{"compound": "Zr2IrP", "space_group": "P21/m", "system": "(010) surface, 5.7 Å film", "method": "SG4", "remark": "doubtful: it includes the strain energy of another functional's geometry", "surface energy [J/m2]": 2.1}
{"compound": "Ta1 Ti3", "space_group": "Imm2", "system": "(100) facet, 4.2-Å-thick slab", "method": "r2SCAN+D3(BJ)-ATM+SOC", "remark": "doubtful: it includes the strain energy of another functional's geometry", "surface energy [J/m2]": 2.4}
{"compound": "Co2PdNi6", "space_group": "C2/m", "system": "(001) surface, 21.3 Å film", "method": "EAM (force field)", "surface energy [J/m2]": 2.1}
{"compound": "Ag2 Cu1 Sn1", "space_group": "Pmmn", "system": "(100) facet, 6.9-Å-thick slab", "method": "r²SCAN", "surface energy [J/m2]": 0.8}
{"compound": "Hg1 K4 P2", "space_group": "R-3m", "system": "(11-20) facet, 5.6-Å-thick slab", "method": "WC", "remark": "doubtful: it includes the strain energy of another functional's geometry", "surface energy [J/m2]": 0.3}
{"compound": "CoNiW2P4", "space_group": "P-3m1", "system": "(10-10) surface, 8.6 Å film", "method": "r²SCAN", "surface energy [J/m2]": 2.0}
{"compound": "As2 Ba1 Nb1 Rh1", "space_group": "I-4m2", "system": "(100) facet, 8.2-Å-thick slab", "method": "MACE-MPA-0 (machine-learned potential)", "surface energy [J/m2]": 1.0}
{"compound": "C5 Ti1 Zr4", "space_group": "I4/mmm", "system": "(110) facet, 9.2-Å-thick slab", "method": "r²SCAN", "surface energy [J/m2]": 1.6}
{"compound": "CrB-type ScSi", "space_group": "Cmcm", "system": "(100) surface, 5.9 Å film", "method": "r2SCAN+D3(BJ)-ATM", "surface energy [J/m2]": 2.2}
{"compound": "C2 Ga1 Ge1 Sc4", "space_group": "P-6m2", "system": "(11-20) facet, 4.9-Å-thick slab", "method": "r²SCAN", "surface energy [J/m2]": 1.5}
{"compound": "Cl6 In1 Rb1 Sn1", "space_group": "P312", "system": "(11-20) facet, 3.5-Å-thick slab", "method": "HSE06", "surface energy [J/m2]": 0.1}
{"compound": "Ir3 Ni1", "space_group": "Pmmm", "system": "(110) facet, 4.4-Å-thick slab", "method": "PBEsol", "surface energy [J/m2]": 2.6}